Relaxed structures from a DFT study of one Ti atom on free-standing pristine monolayer 1H-MoS2, at 4% biaxial tension

They can include metastable forms and reference structures, such as a clean host or a free molecule. Learned potentials proposed many of the starting structures, and made any amorphous part.

A slab (27 Mo and 54 S atoms), relaxed in r2SCAN+rVV10:
81
Lattice="14.8468 8.5718 0 -14.8468 8.5718 0 0 0 17" pbc="T T F"
S 3.263 4.029 6.919
S -8.077 6.525 6.919
S 1.637 1.168 6.964
S -3.281 3.789 6.981
S -0.031 3.911 6.979
S -4.916 6.637 6.98
S 8.213 6.618 6.979
S -1.666 6.71 6.976
S 4.94 6.711 6.98
S 1.615 6.767 6.974
S -10.115 9.399 7.047
S -6.681 9.494 6.988
S -3.36 9.517 6.979
S 6.628 9.488 6.976
S 9.92 9.473 6.978
S 13.214 9.493 6.999
S -0.034 9.569 6.979
S 3.291 9.55 6.981
S -8.315 12.325 6.988
S -5.022 12.339 6.977
S -1.735 12.342 6.98
S 5.021 12.304 6.979
S 8.319 12.301 6.973
S 1.631 12.411 6.998
S -0.158 15.146 6.967
S 3.48 15.121 6.963
S -3.375 15.184 6.98
Mo -0.049 2.028 8.5
Mo 3.2 2.271 8.5
Mo -4.917 4.722 8.5
Mo -1.67 4.813 8.5
Mo 4.919 4.817 8.5
Mo 1.623 4.891 8.5
Mo -9.631 7.35 8.5
Mo -6.566 7.566 8.5
Mo -3.311 7.624 8.5
Mo 6.598 7.607 8.5
Mo 9.855 7.57 8.5
Mo -0.031 7.681 8.5
Mo 3.281 7.667 8.5
Mo -11.997 8.313 8.5
Mo -8.35 10.418 8.5
Mo -5.021 10.446 8.5
Mo 4.984 10.433 8.5
Mo 8.287 10.419 8.5
Mo 11.56 10.445 8.5
Mo -1.714 10.464 8.5
Mo 1.629 10.502 8.5
Mo 3.38 13.23 8.5
Mo 6.697 13.246 8.5
Mo -6.661 13.286 8.5
Mo -3.38 13.287 8.5
Mo -0.102 13.32 8.5
Mo -1.711 16.108 8.5
S 1.638 1.168 10.036
S -3.281 3.789 10.019
S -0.031 3.912 10.022
S -4.916 6.637 10.02
S 8.213 6.618 10.021
S -1.666 6.71 10.024
S 4.94 6.711 10.02
S 1.615 6.767 10.027
S -10.115 9.399 9.953
S -6.681 9.494 10.012
S -3.36 9.518 10.021
S 3.291 9.55 10.019
S 6.628 9.488 10.024
S 9.92 9.473 10.022
S 13.214 9.493 10.002
S -0.033 9.569 10.022
S -8.315 12.325 10.012
S -5.022 12.339 10.023
S -1.735 12.343 10.021
S 5.021 12.304 10.021
S 8.318 12.301 10.027
S 1.631 12.411 10.002
S -0.158 15.147 10.033
S 3.479 15.121 10.036
S -3.375 15.184 10.02
S 3.263 4.029 10.082
S -8.077 6.525 10.082
